Computed values

MoO3 (molybdenum trioxide) (I-42d, tetragonal); DD-r²SCANH with spin-orbit coupling; calculated band gap 4.1 eV; vs experiment: MoO3 (orthorhombic layer structure, Pbnm, Pnma): band gap 3.05 eV (298 K)
NbMo3O11 (Cm); r²SCAN+rVV10; calculated band gap 0.0 eV